ZrO₂ in the tetragonal P42/nmc structure with Al replacing 3.12% of the cations and Cl replacing 1.56% of the anions (zero pressure, one Zr₃₁AlO₆₃Cl SQS) was studied in r²SCAN+rVV10, where its mean Born effective charge of Al equals 3.07 e, its mean Born effective charge of Zr equals 5.42 e, its mean Born effective charge of O equals -2.70 e and its mean Born effective charge of Cl equals -1.19 e.